Computed values

At the optB88-vdW//rev-vdW-DF2 level, the reaction Ni(CH2CHCH2)(Cp)* → Ni(CH2CCH2)(Cp)* + H* on Si-terminated NiSi2(111) precovered with 5.2 CH3 per nm² (periodic surface cell of 1.15 square nanometres) (remark: the same calculation in rev-vdW-DF2 missed its lab check on clean surfaces' barriers; DFT didn't follow the whole path; the clean surface's value is doubtful) shows an E_TS(covered) − E_TS(clean), both relative to the gas phase of 1.77 eV. According to optB88-vdW//rev-vdW-DF2, the reaction CH3OH* → CH3O* + H* on Mo(110) precovered with 4.5 N(CH3)2 per nm² (1.12 nm² cell) (remark: the same calculation in rev-vdW-DF2 missed its lab check on clean surfaces' barriers; the layer rearranges into a higher form than its reference, and a lower one may exist; it binds differently on the clean surface) has an E_TS(covered) − E_TS(clean), both relative to the gas phase of 0.48 eV. At the optB88-vdW//rev-vdW-DF2 level, the reaction Al(CH3)2Cl* → Al(CH3)Cl* + CH3* on Al-terminated RuAl(100) precovered with 3.1 (Cp) per nm² (1.61 nm² cell) (remark: the same calculation in rev-vdW-DF2 missed its lab check on clean surfaces' barriers; the saddle has no imaginary mode on a rigid slab; it binds differently on the clean surface; the clean surface's cell may differ in width) shows an E_TS(covered) − E_TS(clean), both relative to the gas phase of 1.14 eV. According to r²SCAN+rVV10//rev-vdW-DF2, the reaction Ir(EtCp)(cod)* → Ir(cyclo[C(CHCH3)CHCHCHCH])(cod)* + H* on Ir(211) precovered with 7.7 O per nm² (1.82 nm² cell, cod: 1,5-cyclooctadiene) (remark: the same calculation in rev-vdW-DF2 missed its lab check on clean surfaces' barriers; the clean surface was searched harder than the layer; it binds differently on the clean surface) has an E_TS(covered) − E_TS(clean), both relative to the gas phase of 3.06 eV. At the r²SCAN+rVV10//rev-vdW-DF2 level, the reaction Rh(EtCp)(cod)* → Rh(cyclo[CH2CH2CHCHCH2CHCHCH])(EtCp)* + H* on Rh(211) precovered with 7.9 O per nm² (1.78 nm² cell, cod: 1,5-cyclooctadiene) (remark: the same calculation in rev-vdW-DF2 missed its lab check on clean surfaces' barriers; the layer rearranges into a higher form than its reference, and a lower one may exist; the slab's lower magnetic state isn't used; it binds differently on the clean surface) shows an E_TS(covered) − E_TS(clean), both relative to the gas phase of 2.30 eV. At the rev-vdW-DF2 level, CH3CH(CH3)OH(ads) → CH3CH(CH2)OH(ads) + H(ads) on Ru(0001) with 1.3 nm⁻² of preadsorbed 2,3-dimethylbutadiene (1.59 nm² cell, dmbd: 2,3-dimethylbutadiene) (remark: this method missed its lab check on clean surfaces' barriers; the clean surface's cell may differ in width) shows an E_TS(covered) − E_TS(clean), both relative to the gas phase of 0.27 eV. At the r²SCAN+rVV10//rev-vdW-DF2 level, the reaction Ni(CH2CHCH2)2* → Ni(CH2CHCH2)(CH2CHCH)* + H* on Ni/Si-terminated NiSi(111) precovered with 1.7 CH2CHCH2 per nm² (1.16 nm² cell) (remark: the same calculation in rev-vdW-DF2 missed its lab check on clean surfaces' barriers; the layer rearranges into a higher form than its reference, and a lower one may exist; it binds differently on the clean surface) shows an E_TS(covered) − E_TS(clean), both relative to the gas phase of 0.74 eV. At the RPBE//rev-vdW-DF2 level, the reaction Ni(Me-amd)2* → Ni(Me-amd)* + Me-amd* on Al/Ni-terminated NiAl(110) precovered with 2.4 Me-amd per nm² (1.64 nm² cell, Me-amd: N,N'-dimethylacetamidinate) (remark: the barrier may be far too high, as the path may not begin at the reactant's lowest pose; the saddle has no imaginary mode on a rigid slab; it binds differently on the clean surface) shows an E_TS(covered) − E_TS(clean), both relative to the gas phase of 4.10 eV.